At the r2SCAN+U+rVV10 level, Li2Mn(SO4)2·2H2O [#14] shows a conduction-band mass along the layers of 0.62 m0, an electron DOS mass mde of 0.61 m0, an effective density of states in the conduction band at 300 K of 1.2e+19 cm⁻³, a gap to the next-higher conduction band in the same spin channel of 0.23 eV, an effective mass of a hole (m*h) of 42 m0 and an intralayer hole effective mass of 36 m0.
According to r2SCAN+rVV10, C13H14CdCl2N2 [#13] has a conduction-band mass along the layers of 1.2 m0, an electron DOS mass mde of 2.3 m0, an effective density of states in the conduction band at 300 K of 8.7e+19 cm⁻³, an E_CB2 − E_CB1 of 0.00 eV, an effective mass of a hole (m*h) of 1.8 m0 and an intralayer hole effective mass of 1.2 m0.
According to r2SCAN+U+rVV10, MnZn2I6 [#12] has a conduction-band mass along the layers of 0.34 m0, an electron DOS mass mde of 0.55 m0, an effective density of states in the conduction band at 300 K of 1e+19 cm⁻³, a gap to the next-higher conduction band in the same spin channel of 0.08 eV, an effective mass of a hole (m*h) of 0.82 m0 and an intralayer hole effective mass of 0.55 m0.
At the r2SCAN+rVV10 level, AgAuCl2 [C2/m] shows a conduction-band mass along the layers of 0.69 m0, an electron DOS mass mde of 1.2 m0, an effective density of states in the conduction band at 300 K of 3.2e+19 cm⁻³, an E_CB2 − E_CB1 of 1.03 eV, an effective mass of a hole (m*h) of 1.2 m0 and an intralayer hole effective mass of 1.0 m0.